Computed values

C11H11Cl4N3OPd (P-1) was studied in r2SCAN+rVV10, where its effective mass of holes at 3° to the b-axis equals 8.1 mₑ.
CsAgPuTe3 (Cmcm) was studied in r2SCAN+rVV10, where its hole eff. mass (c direction) equals 0.98 mₑ and its effective hole mass parallel to a equals 1.4 mₑ.
Within r2SCAN+rVV10, K3PaSn2Te6 (C2/m, no. 12) is found to have a b-axis hole effective mass of 0.57 mₑ and an effective hole mass parallel to a of 0.57 mₑ.
Within DFT (r2SCAN), Rb2KYF6 (P21/c) is found to have a b-axis hole effective mass of 28 mₑ.
Lu2O5Zr (Cmcm, no. 63) was studied in DFT (r2SCAN), where its hole eff. mass (c direction) equals 1.4 mₑ, its b-axis hole effective mass equals 2.5 mₑ and its effective hole mass parallel to a equals 2.6 mₑ.
Within r2SCAN+rVV10, Ce2ErK3S6 (C2/m, no. 12) is found to have a b-axis hole effective mass of 34 mₑ and an effective hole mass parallel to a of 34 mₑ.
Br3Rh (P-31c, no. 163) was studied in r2SCAN+rVV10, where its effective mass of holes in the a–b plane equals 1.6 mₑ and its hole eff. mass (c direction) equals 5.0 mₑ.
C7H9CuNO7P2 (P-1, no. 2) was studied in r2SCAN+rVV10, where its valence-band hole effective mass at an angle of 17° to a equals 9.9 mₑ and its effective mass of holes at 18° to the ac-plane normal equals 20 mₑ.
F6NiSn2 (P-3, no. 147) was studied in r2SCAN+U+rVV10, where its effective mass of holes in the a–b plane equals 15 mₑ and its hole eff. mass (c direction) equals 2.0 mₑ.
Within r2SCAN+rVV10, Cs3NpSe6Sr2 (C2/m, no. 12) is found to have an effective hole mass parallel to a of 2.0 mₑ.
BaIn2As2 (P2/m) was studied in r2SCAN+rVV10, where its valence-band hole effective mass at an angle of 15° to a equals 0.16 mₑ, its b-axis hole effective mass equals 0.63 mₑ and its hole effective mass at 15 degrees from the direction perpendicular to the ab plane equals 1.6 mₑ.
Within DFT (r2SCAN), F3NPr2 (C2/m, no. 12) is found to have a b-axis hole effective mass of 0.76 mₑ and a hole eff. mass (c direction) of 14 mₑ.
Within DFT (r2SCAN), NaOsAsO6 (C2) is found to have a b-axis hole effective mass of 5.0 mₑ and a hole eff. mass (c direction) of 11 mₑ.
Mn5O12Si3 (I4_1/a, no. 88) was studied in r2SCAN+U, where its effective mass of holes in the a–b plane equals 15 mₑ and its hole eff. mass (c direction) equals 28 mₑ.
Within DFT (r2SCAN), Nb9O21(PO4) (C2) is found to have a b-axis hole effective mass of 2.3 mₑ, an effective hole mass m_h along the reciprocal axis a* of 4.8 mₑ and a hole eff. mass (c direction) of 5.0 mₑ.
Within r2SCAN+U, clinopyroxene Ge2LiO6V is found to have a hole eff. mass (c direction) of 11 mₑ.